Calculated properties

WC run on iron cobalt boride (FeCoB2) in No. 119 finished: net magnetic moment μ = 0.40 μB/atom
HSE03 run on vanadium tungsten oxide (VWO5) in No. 31 finished: net magnetic moment μ = 0.14 μB/atom
DFT (LDA) run on Fe3Ge in Pm-3m finished: net magnetic moment μ = 1.48 μB/atom; vs experiment: saturation moment per atom = 1.65 μB (cubic)
DFT-PBEsol run on KNaFeF4 in Fmm2 finished: net magnetic moment μ = 0.00 μB/atom
DFT-PBE run on iron cobalt silicide (FeCo3Si4) in No. 146 finished: net magnetic moment μ = 0.08 μB/atom
DFT-PBEsol run on β-Fe2PO5 in I41/amd, +0.8% uniaxial strain along [001] finished: net magnetic moment μ = 0.00 μB/atom
DFT-PBE run on Mg-Co-Al compound Mg3Co3Al7 in No. 194 finished: net magnetic moment μ = 0.00 μB/atom
DFT-PBE run on Nd2SbO2 in No. 139 (remark: doubtful: the run may have ended in a false, metastable or unconverged electronic or spin state) finished: net magnetic moment μ = 1.24 μB/atom
DFT-r2SCAN run on Cr2Se3O9 in No. 176 finished: net magnetic moment μ = 0.00 μB/atom
PBE+D3(BJ) run on molybdenum rhenium telluride (MoReTe4) in No. 187, at 1.5 GPa finished: net magnetic moment μ = 0.05 μB/atom
PBE+rVV10L run on lacunar spinel Mo4GaSe8 finished: net magnetic moment μ = 0.08 μB/atom
AM05 run on thortveitite-type manganese pyrophosphate, +0.5% biaxial strain in the (100) plane finished: net magnetic moment μ = 0.91 μB/atom